r²SCAN run on Y2CuSe (space group P21/m, #11), neutral Y self-interstitial (Y_i), supercell size: 32 atoms finished: density of states N(E) averaged over approximately EF ± 0.4 eV = 0.580 states/eV per atom
AM05 run on B1 ZrN, Sb atom occupying a Zr lattice site (Sb_Zr), sublattice concentration 1/16 finished: density of states N(E) averaged over approximately EF ± 0.4 eV = 0.305 states/eV per atom
GGA-PBEsol run on Sn2Si5 (space group P1, #1) finished: density of states N(E) averaged over approximately EF ± 0.4 eV = 0.125 states/eV per atom
HSE run on Ti5V8 (space group R-3m, #166), neutral vanadium monovacancy (v_V) (12-fold site), supercell size: 52 atoms finished: density of states N(E) averaged over approximately EF ± 0.4 eV = 0.968 states/eV per atom
WC run on TiAl3-type Pd3In (space group I4/mmm, #139) finished: density of states N(E) averaged over approximately EF ± 0.4 eV = 0.590 states/eV per atom
HSE run on Pt2Si (space group P-62m), Ge substituting for Si (site 1 of 2), 16.7% Ge finished: density of states N(E) averaged over approximately EF ± 0.4 eV = 0.174 states/eV per atom
GGA-PBEsol run on Zr3MoC2N2 (space group P1, #1), neutral N monovacancy (V_N) (next to 2 Mo and 4 Zr), supercell size: 32 atoms finished: density of states N(E) averaged over approximately EF ± 0.4 eV = 0.356 states/eV per atom
BEEF-vdW run on BaCaZn2Ga2 (space group P-3m1, #164) finished: density of states N(E) averaged over approximately EF ± 0.4 eV = 0.531 states/eV per atom
HSE run on MgPtIn4 (space group I4/mcm, #140), Ni atom occupying a Pt lattice site (Ni_Pt), sublattice concentration 1/4 finished: density of states N(E) averaged over approximately EF ± 0.4 eV = 0.333 states/eV per atom
v2-sregTM run on WAs2 (space group C2/m), Ta substituting for W, 16.7% Ta finished: density of states N(E) averaged over approximately EF ± 0.4 eV = 0.420 states/eV per atom
rev-vdW-DF2 run on MgPd6Ag5 (space group C2/m, #12), neutral Ag monovacancy (V_Ag) (site 1 of 3), supercell size: 36 atoms finished: density of states N(E) averaged over approximately EF ± 0.4 eV = 0.549 states/eV per atom
TM run on PdPt2NiGe2 (space group P3m1, #156) finished: density of states N(E) averaged over approximately EF ± 0.4 eV = 0.359 states/eV per atom
BEEF-vdW run on TaW4Mo3 (space group Pmmm, #47) finished: density of states N(E) averaged over approximately EF ± 0.4 eV = 0.462 states/eV per atom
DFT-LDA run on GeSi3C (space group R3m, #160) finished: density of states N(E) averaged over approximately EF ± 0.4 eV = 0.120 states/eV per atom
GGA-PBEsol run on Na2FeBr4 (space group Cmmm, #65), Cl atom occupying a Br lattice site (Cl_Br) (4-fold site), sublattice concentration 1/16 finished: density of states N(E) averaged over approximately EF ± 0.4 eV = 0.463 states/eV per atom, spin polarization around the Fermi energy = -99.99 %, net spin magnetisation per cell = 16 μ_B, maximum local spin moment = 3.515 μ_B
r²SCAN run on Sc4TiMnNi6 (space group P-3m1, #164) finished: density of states N(E) averaged over approximately EF ± 0.4 eV = 0.764 states/eV per atom, spin polarization around the Fermi energy = -5.38 %, maximum local spin moment = 3.531 μ_B